DFT results

Calculations on the SrS3(100) surface [P-421m] (10.0 Å film) with HSE06 hybrid DFT yield a calculated smallest direct gap of 2.330 eV.
Calculations on Al2Se5 [C2/m] with r²SCAN+D3(BJ) yield a calculated smallest direct gap of 1.773 eV.
Calculations on the Rb3O4F(110) surface [I4/mmm] (11.4 Å film) with HSE06 hybrid DFT (remark: doubtful) yield a calculated smallest direct gap of 0.252 eV.
With DFT (PBEsol), we obtain for the MgZnSSe(10-10) surface [P63mc] (6.9 Å film) a calculated smallest direct gap of 2.301 eV.
With HSE06 hybrid DFT, we obtain for the (100) surface of CsBi2F7 [Cmmm] (7.3 Å film) a calculated smallest direct gap of 5.064 eV.
With DFT (PBEsol), we obtain for the GaAl4As3Sb2(100) surface [I-4m2] (4.2 Å film) a calculated smallest direct gap of 1.240 eV.
Calculations on the rhombohedral NaN3(10-10) surface (8.4 Å film) with r2SCAN meta-GGA yield a calculated smallest direct gap of 2.252 eV.
With DFT (PBEsol), we obtain for the SrAc2S2H4(100) surface [I4/mmm] (6.2 Å film) a calculated smallest direct gap of 0.479 eV.
With HISS, we obtain for a (100)-oriented slab of InGaN2 (about 8 Å thick ({11-20} on the underlying hexagonal axes), with Y for the outermost In) a calculated smallest direct gap of 2.558 eV.
Calculations on the YGe2NbO6(010) surface [Amm2] (6.2 Å film) with HISS yield a calculated smallest direct gap of 4.464 eV.
Calculations on the BaSrCdPBi(100) surface [Cmc21] (6.9 Å film) with HSE06 hybrid DFT yield a calculated smallest direct gap of 0.586 eV.
Calculations on the Sn2GeSiO8(010) surface [Imm2] (9.7 Å film) with HSE06 hybrid DFT yield a calculated smallest direct gap of 2.799 eV.
Calculations on a 2D sheet of GaSF [P3m1] (1 layer) with HSE06+D3(BJ) yield a calculated smallest direct gap of 4.785 eV.
With HISS+SOC, we obtain for a (110)-oriented slab of MgSbSe2Br (about 11 Å thick (on the ordered crystal's own axes), with Cl for the outermost Br) a calculated smallest direct gap of 2.670 eV.
With DFT (PBEsol), we obtain for the BaBiBO4(110) surface [C2/m] (9.5 Å film) a calculated smallest direct gap of 2.509 eV.
With rVV10, we obtain for a sheet of Nb3TeI7 [P3m1] (3 layers) (remark: doubtful: the gap is so narrow that the bands may be crossed or inverted) a calculated smallest direct gap of 0.042 eV.